Computed values

Q: What does DFT (r2SCAN) give for an Al interstitial in zinc-blende InP (net charge: +2, unpaired electrons: 1)?
A: The nearest-neighbor Al–P distance (4 P atoms) is 2.45 Å, the stretching force constant between aluminum and each of its 4 nearest phosphorus atoms is 2.9 eV/Å², the nearest-neighbor Al–In distance (6 In atoms) is 3.16 Å and the stretching force constant between aluminum and each of its 6 nearest indium atoms is 2.0 eV/Å².